Calculated properties

According to DFT-r2SCAN, CaRu$_2$B$_2$ (space group I4/mmm) has an unscreened plasma frequency of 2.64 eV, a v$_F$,rms of 3.43 ×10⁵ m/s, a λ × ρ$_0$ of 26.0 ×10⁻¹⁶ Ω m², an ω$_p$,min of 1.39 eV, a ħω_p (max) of 3.09 eV and a ρλ along the most favorable axis of 19.9 ×10⁻¹⁶ Ω m².
According to DFT-r2SCAN, Y$_3$Co$_8$Al (space group R3m) has a (ρλ)_max (worst transport axis) of 18.0 ×10⁻¹⁶ Ω m² and a charge-current spin polarization P$_j$ of 38 %.